| Compound | System | Theory | Remark | Ti 2p3/2 BE shift from the substrate signal [eV] |
|---|---|---|---|---|
| clean TiN(100) surface | surface Ti atom (bonded to 5 N, and to O of the adsorbate; 0.1 Å above the adsorbate-free surface's top heavy atom; one of 2 alike) beside intact adsorbed MoO2Cl2, coverage = 0.86/nm2 | RPBE ΔSCF on r2SCAN+rVV10 geometries | its lab check passed, but had no case like this | 0.37 |
| clean C54-TiSi2(001) slab | surface Ti atom (bonded to 8 Si, and to N of the adsorbate; 0.1 Å above the adsorbate-free surface's top heavy atom) beside intact adsorbed HNMe2, coverage = 0.64/nm2 | PBEsol ΔSCF on r2SCAN+rVV10 geometries | its lab check passed, but had no case like this; the thin slab distorts; the surface is metastable, as it has a lower form | 0.64 |